distorted cubic TaN(100), bare, with adsorbed CF$_{3}$, intact molecule, surface coverage 0.65 nm^-2 / r²SCAN+rVV10 (remark: this method missed its lab check; the thin slab distorts; the surface is metastable, as it has a lower form; at best metastable, as a reacted form is lower in r2SCAN+rVV10; a bond of the surface opens) / binding energy to the surface (negative if bound) -2.57 eV
NbAu$_{2}$ [P6/mmm], r2SCAN-relaxed structure / r²SCAN + SOC + Boltzmann transport with a constant mean free path (remark: the same calculation in r2SCAN missed its lab check; the lattice has imaginary phonons at 295 K in one or more functionals; a component's sign depends on the scattering that is assumed; so anisotropic that a polycrystal's value can lie far from the mean) / initial slope dρ_H/dB of the ordinary Hall resistivity for B ∥ a at 295 K (negative if electron-like) -0.594 ×10⁻¹⁰ m³/C / 295 K low-field ordinary Hall coefficient (B along c, electrons negative, holes positive) 10.5 ×10⁻¹⁰ m³/C / directional mean of the ordinary Hall coefficient for ω$_{cτ}$ ≪ 1 at 295 K (R$_{H}$ < 0 for electrons) 3.10 ×10⁻¹⁰ m³/C
bare RuAl(110), F atom (bonded to C; one of 6 alike) of intact adsorbed hexafluorobutadiene, coverage 1.00 per nm² / RPBE ΔSCF on r²SCAN+rVV10 geometries (remark: not checked against measurements; at best metastable, as a reacted form is lower) / F 1s binding energy shift relative to F bonded to C in gas-phase C$_{4}$F$_{6}$ (1.31 Å from its heavy neighbor), with the adsorbate-free surface's work function added -4.06 eV
dissociation of adsorbed CHCHCHCHCHCH into adsorbed CHCHCHCHCHC and H on Co(0001) / optB88-vdW//rev-vdW-DF2 (remark: the same calculation in rev-vdW-DF2 missed its lab check) / transition-state energy relative to the adsorbed reactant 0.49 eV
hydroxylated β-Ga2O3(010), with 5.8 terminal OH and 5.8 bridging OH per nm², after replacing 11.6 OH per nm² by Br, 1.37 nm² cell / r²SCAN+rVV10 (remark: a rebuilt layer, which a real surface needn't reach) / Bader charge before modification (mean), lifted surface Ga bonded to 4 added Br 1.95 e / post-modification mean Bader charge, lifted surface Ga bonded to 4 added Br 1.40 e
surface-bound CH$_{3}$NH$_{2}$ on (001)-oriented, Mo/N-terminated beta-phase Mo$_{2}$N / optB88-vdW//rev-vdW-DF2 (remark: the same calculation in rev-vdW-DF2 missed its lab check) / ΔE$_{ads}$ (negative for stable adsorption) -1.51 eV / formation energy relative to CH$_{4}$(g), NH$_{3}$(g) and H$_{2}$(g) -0.48 eV
substitutional Al on the Hf site with a paired O vacancy at the 180° domain boundary on the (100) plane in polar Pca2₁ HfO$_{2}$, with the tetragonal pattern reversed and the polar layers in register, charge +1, defect at (0, 0, 0) and (-0.25, -0.25, 0.25) of the non-polar parent's cell, 3-fold O site, one defect per 51 Å² of wall, wall moving with oxygen crossing the cation plane / r²SCAN+rVV10 (remark: not checked against measurements; the wall slides freely from some places; a well on the path isn't counted; uncorrected for its images' field, which can attract the wall) / overall energy barrier for the domain wall to pass the defect, easier direction 0.946 eV / E$_{a}$ for domain-wall motion past the defect (overall, hard direction) 1.105 eV
HF-covered hydroxylated monoclinic HfO$_{2}$($\bar{1}$11) (terminal OH 2.3 nm⁻², bridging OH 2.3 nm⁻², HF 4.6 nm⁻²), surface area of 1.31 nm² per cell / r²SCAN+rVV10 (remark: a rebuilt layer, which a real surface needn't reach) / Bader charge state (average net charge) of newly added H attached to 1 O 0.64 e / mean H-O bond length for added hydrogen bonded to 1 O 0.979 Å
4H-SiC, B-on-Si substitution, 4H polytype, Si(h) site, q = -1, no phonon-carrier scattering, defect concentration 1×10²⁰ cm⁻³, T = 300 K, RTA / HSE06 (partly with r²SCAN force constants) + T-matrix and Boltzmann transport (remark: the same calculation in r2SCAN missed its lab check on dopants that give free carriers; the defect's scattering is probably a little low) / frequency up to which the spectral thermal conductivity integrates to 50% of κ$_{lat}$ 4.4 THz / phonon mean free path (MFP) at which cumulative κ reaches 50% of the total 1100 nm
intergranular diffusion of Cu in fcc Au along the (321)[$\bar{1}$11] symmetric tilt CSL boundary (Σ7) / RPBE (remark: the same calculation in r2SCAN missed its lab check) / segregation energy from the Au lattice interior, most stable bulk site as reference (negative = stable segregation) -0.06 eV
amorphous SiO$_{2}$ surface with an OH density of 4.1 nm⁻², reaction O-H* + MoCl5 → O-MoCl4* + HCl at a full inhibitor layer of (dimethylamino)trimethylsilane (bound by SiMe3(NMe2) + H* → SiC3H9* + C2H7N; 2.8 per nm²), A = 1.45 nm² per cell / rev-vdW-DF2//r²SCAN+rVV10 (remark: not checked against measurements; one patch of a glass that a learned potential made; the separated products may be too high; the slab has a lower form) / reaction energy to the fully separated products, referenced to the separated reactants 0.76 eV
Cl in place of one Mo atom 2.4 Å below the Si-terminated hexagonal MoSi2(10-11) surface, Cl relaxes off the site / BEEF-vdW on rescaled rev-vdW-DF2 geometries (remark: the same calculation in rev-vdW-DF2 missed its lab check on pure metals; metastable, as a structure with a displaced host atom lies over 1 eV lower) / Cl-for-Mo substitutional energy with μ(Cl) = E(HCl, gas) − ½E(H$_{2}$, gas) and μ(Mo) = E(solid Mo) per atom 5.91 eV
Ta$_{3}$N$_{5}$ [Cmcm], Ni-on-Ta substitution, 8f position, 6-fold N coordination at mean distance 2.09 Å, μ$_{i}$ set to the elemental phases / HSE06 (remark: a hybrid suits this metal reservoir poorly; not checked against measurements) / formation energy ΔE$_{f}$ with the Fermi level at the center of the bandgap 6.71 eV / favored charge state for the Fermi level at the gap center -3 e / formation energy at the VBM for charge state -1 8.43 eV / formation energy at the VBM for charge state -2 9.08 eV / formation energy at the VBM for charge state -3 10.11 eV
gaseous TaMeCl⁺, triplet, cation of: chloro(methyl)tantalum / PBE0-D3(BJ)//ωB97X-D3(BJ) (remark: the singlet is spin-contaminated, so the true gap is probably about twice this) / singlet–triplet electronic energy gap (E$_{S}$ − E$_{T}$) 0.19 eV
TiN [Fm$\bar{3}$m], [010]-oriented step edge on the (100) face, obtained from the unreconstructed stepped (501) surface with single-layer steps and 10.5 Å terraces / PBEsol (remark: rough, as it depends on the slab's thickness; such dipoles came out smaller than the few measured ones) / step-induced dipole moment μ per edge repeat (μ > 0 lowers the work function) 0.004 D
alpha-Al$_{2}$O$_{3}$ [R$\bar{3}$c], C-on-Al substitution, charge +2, spin 1/2, about C1 symmetry, nucleus: O with 4 Al at 1.88 to 2.04 Å, 2.44 Å from the atom with the most spin / HSE06 / ¹⁷O hyperfine coupling (A$_{xx}$ + A$_{yy}$ + A$_{zz}$)/3 -23.4 MHz / ¹⁷O anisotropic hfi parameter (A∥ − a)/2 -27.1 MHz / ¹⁷O C$_{Q}$ -1.06 MHz / η$_{EFG}$ 0.89 / Voronoi spin population of the atom 0.155 electrons / s-orbital spin population in the atom's PAW sphere 0.004 electrons